1. Tm3U2O10 (C2/m): r2SCAN+U shifted to the HSE06 gap refractive index at 589 nm (at 56° from c) 1.93, refractive index at 589 nm (along b) 2.11, refractive index at 589 nm (at 13° from a) 2.40